Simulation summary

CsBaAs (Pnma) / HSE06 / theoretical E_gap: 1.8 eV
monoclinic Ga₂CsP₅O₁₆ (Pc) / HSE06 / theoretical E_gap: 6.7 eV
SrYb2(PO4)2·2H2O (C2/m) / HSE06 / theoretical E_gap: 1.7 eV
orthorhombic CuRbO₂ (Cmcm) / HSE06 / theoretical E_gap: 3.0 eV
tetragonal YRbSe₄ (P4/nbm) / HSE06 / theoretical E_gap: 1.3 eV
orthorhombic antimony(V) oxide (Sb₂O₅) (Cmcm) / r2SCAN / theoretical E_gap: 1.1 eV; vs experimental value: Sb2O5 (phase not stated): band gap = 3.0 eV (anodic passive film on the metal)
Na2PuCdSb2 (Pmc21) / HSE06 / theoretical E_gap: 0.0 eV
hexagonal Zr₃AlN₂ (P6₃/mmc) / HSE06 / theoretical E_gap: 0.0 eV
tetragonal La₂Li₂Sb₂O (I4/mmm) / HSE06 / theoretical E_gap: 0.0 eV
monoclinic potassium hexachlorostannate (K₂SnCl₆) (P2₁/c) / HSE06 / theoretical E_gap: 4.1 eV
Cu2S (Imm2) / HSE06 / theoretical E_gap: 0.4 eV; vs experimental value: Cu2S (γ): band gap = 1.21 eV (300 K, bulk sample, transmission and reflection)
triclinic C₈H₇CdFO₆ (P-1) / HSE06 / theoretical E_gap: 4.6 eV
orthorhombic calcium zirconium selenide (CaZrSe₃) (Pnma) / HSE06 / theoretical E_gap: 0.9 eV
MgTe2O5 (Pbcn) / GW (G₀W₀@r²SCAN) / theoretical E_gap: 4.1 eV
monoclinic FeMn₂Se₄ (C2/m) / r2SCAN / theoretical E_gap: 0.0 eV
triclinic C₃H₄KN₉O₃ (P-1) / HSE06 / theoretical E_gap: 3.6 eV
stibioclaudetite (SbAsO3) (P21/c) / GW (G₀W₀@r²SCAN) / theoretical E_gap: 5.3 eV
monoclinic In₆CaTe₁₀ (C2) / HSE06 / theoretical E_gap: 1.7 eV
rhombohedral PrKSeS (R3m) / r²SCAN+rVV10 (remark: 4f levels left out) / theoretical E_gap: 2.3 eV
orthorhombic AuPdCs₂O₄ (Amm2) / HSE06 / theoretical E_gap: 1.2 eV
triclinic NiAgLi₂F₆ (P1) / HSE06 / theoretical E_gap: 2.2 eV
orthorhombic Zn₅Rb₂Sb₄ (Cmcm) / HSE06 / theoretical E_gap: 0.2 eV
monoclinic HfLi₂Cs₂S₄ (C2/m) / HSE06 / theoretical E_gap: 2.5 eV
monoclinic FeAg₃Br₂F₆ (C2) / HSE06 / theoretical E_gap: 0.0 eV